Task: estimate the r²SCAN result for Ag4NiY5 (P4/mmm).
Answer: mean atomic volume 23 A^3/atom

Task: estimate the r²SCAN+rVV10 result for In2SnAs3 (Imm2).
Answer: number of 5s electrons per indium atom in filled states 1.1, centre of gravity of the occupied In 5s states with respect to the Fermi energy -6.64 eV, number of 5p electrons per indium atom in filled states 1.7, number of 5s electrons per tin atom in filled states 1.4, centre of gravity of the occupied Sn 5s states with respect to the Fermi energy -8.02 eV and number of 5p electrons per tin atom in filled states 2.2